First-principles data

Within r²SCAN+rVV10, Na2LaAcSe4 in P2/m is found to have a mean electron mass of 0.63 electron masses.
NpHf2Se6 in No. 12 was studied in r²SCAN+rVV10, where its mean electron mass equals 3.30 electron masses.
Na2CaTeS4 in No. 74 was studied in r2SCAN, where its mean electron mass equals 0.34 electron masses.
Within r²SCAN+U, CuCoF4 in No. 65 is found to have a mean electron mass of 2.30 electron masses.